DFT results

According to RPBE-D3//r²SCAN+rVV10, InMe3 adsorbed on amorphous HfO2 with 6.7 OH per nm² (coverage 0.84 per nm², intact) (remark: not checked against measurements; one small patch, and a learned potential made the glass) has an E_ads (negative for stable adsorption) of -0.98 eV.

According to optB88-vdW//rev-vdW-DF2, SiF2I2* on Si-terminated C54-TiSi2(111) (remark: the same calculation in rev-vdW-DF2 missed its lab check) has an adsorption energy (negative values indicate binding) of -0.58 eV and a reaction energy of formation from gaseous HF, SiH4, HI and H2 of -4.48 eV.